Formula; Symmetry; System; Functional; Remark; Result
amorphous InGaZnO_x (In/Ga/Zn molar ratio 2/1/1); -; "In atom (neighbours O at 2.06, 2.11, 2.12 and 2.24 Å; H at 1.81 Å; nearest metal Ga at 3.04 Å; 1.81 Å from the defect) at an O vacancy holding two H (charge +2; as one H on metal and a hydroxyl; the missing O was bonded to 3 In; nearest metals In at 1.9 Å, In at 2.1 Å, In at 2.3 Å, In at 3.1 Å and Ga at 3.3 Å)"; r2SCAN; "not checked against measurements; a learned potential made the glass; without the cell's charged background, about 0.2 eV higher per unit of positive charge; with the core hole its sign may differ"; "initial-state contribution to the In 1s binding energy shift from the average over In atoms in the defect-free film 0.48 eV; In 1s binding energy shift without final-state effects, relative to the same atom in the absence of the defect 0.44 eV"
GaSb; -; P in an interstitial position, dopant-favourable growth limit, μ_P − μ_P(elemental) = -0.61 eV; r2SCAN+rVV10 with HSE06 band edges; "an unsure finite-size correction; a lower state may be missing; not checked against measurements"; "formation energy (charge +1, Fermi level at VBM) 2.81 eV; formation energy (charge -1, Fermi level at VBM) 3.71 eV; formation energy (charge -2, Fermi level at VBM) 4.93 eV; formation energy (charge -3, Fermi level at VBM) 5.77 eV"
amorphous SiO2 with 4.1 OH/nm²; -; "reaction O-[C3H9Si]* + Zr(NMe2)4 → O-Zr(NMe2)3* + [C3H9Si]NMe2 (Zr(NMe2)4 = tetrakis(dimethylamido)zirconium) at a full inhibitor layer of (dimethylamino)trimethylsilane (bound by SiMe3(NMe2) + H* → SiC3H9* + C2H7N; 2.8 per nm²), less one molecule per cell,, cell footprint 1.45 nm²"; rev-vdW-DF2//r2SCAN+rVV10; "not checked against measurements; one patch of a glass that a learned potential made; the slab has a lower form"; "transition-state energy relative to the separated reactants 1.71 eV; surface reaction barrier starting from the adsorbed state 2.39 eV; E(adsorbed products) − E(separated reactants) 0.42 eV; reaction energy to the fully separated products, referenced to the separated reactants -0.47 eV"
SiH/Ru(10-11); -; 0.93 nm² of surface per periodic cell; rev-vdW-DF2; -; "work function at a coverage of 15.1 per nm² 3.91 eV; Bader net charge per adsorbed species (mean) at 15.1/nm² 0.50 e"
adsorbed SiH3SiH2 on the silicon-terminated (111) surface of CoSi2 already bearing 6.3 CH2CHCH2 per square nanometer; -; 1.12 nm² of surface per periodic cell; RPBE//rev-vdW-DF2; "the same calculation in rev-vdW-DF2 missed its lab check on clean surfaces; the surface itself rearranges; the layer rearranges into a higher form than its reference, and a lower one may exist; the search may have missed a lower arrangement of the layer"; formation energy ΔEf with respect to gaseous SiH4 and H2 1.85 eV
amorphous InGaZnO4 of low density (4.75 g/cm³); -; "O atom (bonded to 2 Ga and 1 Zn; 3.26 Å from the defect) at an O vacancy (charge +2; the missing O was bonded to 1 In, 1 Ga and 1 Zn; nearest metals Zn at 1.9 Å, In at 2.2 Å, Ga at 2.5 Å, Ga at 3.2 Å and Ga at 3.3 Å)"; LAK on r2SCAN geometries; "such values missed their lab check; a learned potential made the glass"; ¹⁷O C_Q -4.74 MHz
amorphous InGaZnO_x (In/Ga/Zn molar ratio 3/1/2); -; "O atom (bonded to 1 In and 2 Ga; 3.47 Å from the defect) at an O vacancy (charge +2; the missing O was bonded to 2 In and 1 Zn; nearest metals Zn at 2.0 Å, In at 2.3 Å, In at 2.6 Å, Ga at 3.2 Å and Zn at 3.3 Å)"; HSE06 on r2SCAN geometries; "such values missed their lab check; a learned potential made the glass"; ¹⁷O C_Q 6.39 MHz
the reaction MoCp(CO)2(NO)* → Mo(cyclo[CCHCHCHCH])(CO)2(NO)* + H* on Mo(110) precovered with 1.7 (Cp) per nm²; -; 1.75 nm² cell; RPBE//rev-vdW-DF2; "an adsorbed state may be short-lived; it may split as it lands; the barrier may be too high, as the path starts above the reactants' lowest state"; activation energy (Ea) relative to the adsorbed reactant state 2.68 eV
slab model of the orthorhombic Pca21 HfO2 (001) surface (free-standing, 6 cation layers); -; polar c axis, 4 H2O adsorbed on each surface per 26 Å² cell, surfaces labeled by the as-cut polarization; r2SCAN+rVV10; "not checked against measurements; the film left that phase as it relaxed, and what it became depends on the search"; "mean bond length of oxygen with 3 cation neighbours on the negatively polarised face 2.07 Å; avg. O Bader charge (bound to 3 cations, negative polar face) -1.29 e; ⟨d(M–OH)⟩ for μ_2-OH on the P− face 2.17 Å; average Bader charge qB of OH bridging 2 cations on the negatively polarised face -0.69 e; mean Bader charge of H2O bound to no cations (at the polarization's negative face) 0.00 e"
bare TiN(100); -; C atom (bonded to 3 H and Al) of intact adsorbed AlMe3, coverage 0.86 per nm²; r2SCAN ΔSCF on r2SCAN+rVV10 geometries; not checked against measurements; initial-state part of the C 1s shift (relative to C bonded to 3 H and Al in gaseous AlMe3, after adding the adsorbate-free surface's work function) -0.33 eV
Ti(NMe2)4 adsorbed on hydroxylated monoclinic ZrO2(-111), with 4.5 bridging OH per nm²; -; molecularly adsorbed at 0.75 per nm²; r2SCAN+rVV10; a bond of the surface opens; "sum of the net atomic Bader charges over the adsorbate 0.13 e; adsorption-induced vacuum level shift -0.42 eV"
clean W(110) surface; -; AlCl3 adsorbed, cell footprint 1.13 nm²; r2SCAN+rVV10; -; "difference in cell dipole moment, after minus before adsorption (positive if its positive end points outward) -0.19 e Å; ΔΦ_ads 0.30 eV; vibrational zero-point term in the adsorption energy 0.01 eV; entropy of adsorption in the harmonic approximation at 250 °C and 1 bar -161 J/(mol K)"
atomic Ti adsorbed on Si-terminated C49-TiSi2(021) (axes a < c < b); -; -; rev-vdW-DF2; this method missed its lab check; formation energy against Ti(s) -0.47 eV
amorphous InGaZnO_x (In/Ga/Zn molar ratio 1/1/2); -; "Zn atom (bonded to 4 O; 3.82 Å from the defect) at interstitial H (charge -1; as H on metal; nearest metals Zn at 1.7 Å, Zn at 1.7 Å, Zn at 2.7 Å, In at 2.9 Å and Zn at 3.0 Å)"; r2SCAN; "such values missed their lab check; a learned potential made the glass; usually not the lowest form at this charge"; "C_Q (e²qQ/h) of ⁶⁷Zn 17.6 MHz; EFG asymmetry parameter η 0.78"
amorphous Al2O3 with 7.2 OH/nm²; -; "reaction [C4H10Si]H* + MoCl5 → [C4H10Si]MoCl4* + HCl at a full inhibitor layer of butylsilane (bound by SiH3(nBu) + H* → SiC4H11* + H2; 2.7 per nm²), less one molecule per cell,, 1.11 nm² supercell, gas pressure 10 Pa"; transition-state theory on HSE06-D3(BJ)//r2SCAN+rVV10; "not checked against measurements; one patch of a glass that a learned potential made; the slab has a lower form; with estimated vibrations"; log10 of the rate constant from the adsorbed state in s⁻¹ at 400 °C 6.2
clean Cu(111) surface; -; "reaction AlMe2(OiPr) → C5H12AlO* + H* (by C-H scission; AlMe2(OiPr) = isopropoxodimethylaluminium) at a full inhibitor layer of acetic acid (bound by AcOH → C2H3O2* + ½ H2; 6.7 per nm²), 1.48 nm² supercell, gas pressure 10 Pa"; transition-state theory on rev-vdW-DF2//r2SCAN+rVV10; "not checked against measurements; assumes that the H is carried off; the inhibitors move aside, over an unknown barrier; with estimated vibrations"; "log10 of the site-normalised net rate (s⁻¹) at 150 °C, parallel reactions not considered -16.7; log10 of the site-normalised net rate (s⁻¹) at 250 °C, parallel reactions not considered -13.8; log10 of the site-normalised net rate (s⁻¹) at 350 °C, parallel reactions not considered -11.8"
gaseous [LiBr]2; -; name: lithium bromide dimer; ωB97M-V without VV10//ωB97X-D3(BJ); not checked against measurements; rotationally averaged electronic polarisability in the static limit 9.47 Å3
gas-phase dissociative ionization e⁻ + AlMe3(SMe2) → AlMe3 + Me2S⁺ + 2 e⁻; -; -; ωB97M-V//ωB97X-D3(BJ); not checked against measurements; 0 K thermochemical threshold energy 9.27 eV
C on Se's site in free-standing monolayer WSe2 (2H) under 2% biaxial compression; -; -; rev-vdW-DF2; -; favored charge state with the Fermi energy at the gap centre 0.00 e
[Ir(NH3)3(H2O)3]3+ cation in aqueous media; -; singlet octahedral complex; B3LYP-D4/C-PCM with no outer waters; -; "Ir–NH3 bond length 2.059 Å; Ir–OH₂ distance 2.115 Å"
(0001) surface of β-Si3N4 with 6.0 NH2 nm⁻² and 6.0 NH nm⁻²; -; etch step (*N)2(*NH)Si(NH2) + COF2(g) → (*N)2(*NH)SiF + NH2(COF)(g) (COF2 replacing NH2), simulation cell with a 1.50 nm² cross-section parallel to the surface; ωB97M-V//r2SCAN+rVV10; not checked against measurements; "pre-reaction adsorption energy, negative for a bound state -0.52 eV; energy of the separated products relative to the separated reactants -1.60 eV; reaction energy before product desorption, relative to the separated reactants -2.30 eV; reaction energy of the product desorption step 0.70 eV"
pseudomorphic Co on V(110); -; -; PBEsol; "the same calculation in r2SCAN+rVV10 missed its lab check on wetting; a layer relaxed to another structure in this method"; formation energy per atom of monolayer 3 relative to the unstrained bulk metal 0.19 eV
Ga–Sb oxidation by H2O2(aq) in GaSb modeled as the GaCl2(H2O)-SbH2 cluster; -; reactants plus 3 explicit H2O, etchant conc. 1 M, multistep oxidative route; r2SCAN-D4/SMD//B3LYP-D4; "this method missed its lab check; includes the metal's uptake of water; the metal may hold too few waters"; "Gibbs energy change ΔG for forming the prereaction complex from the separated reactants at 25 °C 0.7 kJ mol⁻¹; Gibbs energy of the first transition state relative to the separated reactants (Sb-O forms, O-O breaks and 4 H transfers, 25 °C) 48.8 kJ/mol; Gibbs energy of the intermediate relative to the separated reactants (with the bond whole and no new group other than water on the metal after the oxidant has split, 25 °C) -268.5 kJ/mol; Gibbs energy of the second transition state relative to the separated reactants (Ga-O forms and Ga-Sb breaks, 25 °C) -256.8 kJ/mol; Gibbs free energy of the product complex relative to the separated reactants at 25 °C -347.0 kJ mol⁻¹"
gas-phase electron-impact dissociative ionization CH2(SiH3)2 + e⁻ → SiH3CHSiH3⁺ (rearranged) + H + 2e⁻; -; parent molecule: 1,3-disilapropane; B2GP-PLYP-D3(BJ)//ωB97X-D3(BJ); not checked against measurements; 0 K thermochemical threshold energy 10.42 eV
Pt(MeCp)Me3 adsorbed on hydroxylated rutile SnO2(110), with 4.7 terminal OH and 4.7 bridging OH per nm²; -; molecularly adsorbed at 0.78 per nm²; r2SCAN+rVV10; the gap nearly closes, so it's sensitive to the cell and method; "surface preparation energy (distortion to the adsorption geometry) 0.02 eV; molecular deformation energy on adsorption 0.01 eV; interaction energy between the distorted adsorbate and distorted surface -0.72 eV; nonlocal dispersion contribution to the adsorption energy -0.52 eV"
free-standing TiO2 in the rutile structure (P42/mnm, (101) slab, thickness = 6 cation layers); -; 5 adsorbed H2O per face in a 2×1 cell (50 Å²); one-shot HSE06 on r2SCAN+rVV10 orbitals and geometries; "not checked against measurements; some molecules are loosely bound and turn easily; sensitive to the arrangement of H"; ionization potential change ΔI compared with the bare slab (bulk valence band top to vacuum level, both faces averaged) -0.89 eV
InAs (space group F-43m) doped with S to 1.1×10²¹ cm⁻³ (6.25% substitution of As); -; periodically arranged neutral impurities, cell dimensions from r2SCAN+rVV10 for the undoped crystal, no spin-orbit interaction; r2SCAN; not checked against measurements; free-electron density normalized to the dopant density (n/N_dop) 1
substitutional Zn on the Ti site in amorphous TiN; -; site-averaged; PBEsol on r2SCAN geometries; "not checked against measurements; a learned potential made the glass; some hops differ from the host atom's; sites were chosen for an easy hop of the host's atom"; dopant–vacancy pair binding energy, adjacent Ti vacancy, positive if attractive 0.07 eV
Heusler AlHfCu2; Fm-3m; -; RPBE; not checked against measurements; (ħω_p)² 30.7 eV²
the reaction RhCl(CO)2* + AlI2* → Rh(CO)2* + AlClI2* on Al/Rh-terminated RhAl(110); -; -; rev-vdW-DF2; "this method missed its lab check; a pose with a barely broken bond is lower; close to its periodic image, so may depend on the cell's size"; activation energy Ea (reference: reactants adsorbed separately) 0.34 eV
H-terminated GaP(001)-(2×2); -; "reaction Mg(C5H5)2(g) + H* → MgC5H5* + C5H6(g) (exchange with a surface group; the molecule's C atom bonds to the surface group's H atom, and the rest of the molecule stays on the surface) at a surface P atom, one H per dimer, 1.18 nm² cell"; rev-vdW-DF2//r2SCAN+rVV10; not checked against measurements; "barrier height referenced to the adsorbed state 0.98 eV; transition-state energy relative to the separated reactants 0.33 eV; Eb,rev referenced to the adsorbed products 0.63 eV; overall barrier height, largest energy difference between any state and a later, higher one, counting desorption 0.98 eV"
ZnBaGe; P63/mmc; r2SCAN-relaxed structure; HSE06 + Boltzmann transport with a constant mean free path; not checked against measurements; "[ρ(B) − ρ(0)]/ρ(0) (orbital, B ⊥ J, mean of three axes, Bλ = 100 T nm) 1.5 %; [ρ(B) − ρ(0)]/ρ(0) (orbital, B ⊥ J, mean of three axes, Bλ = 1000 T nm) 94 %; longitudinal orbital magnetoresistance Δρ/ρ at Bℓ = 100 T nm, averaged over three axes 0.12 %; longitudinal orbital magnetoresistance Δρ/ρ at Bℓ = 1000 T nm, averaged over three axes 3.5 %"